Calculated properties

crystal & space group & functional & result \\
\hline
Co1 P1 Se1 & No. 198 & r2SCAN+rVV10 & volume 14 Å³/atom \\
Ba3NiO5 & I4/mcm & r2SCAN+U & formation energy -2.2 eV/atom \\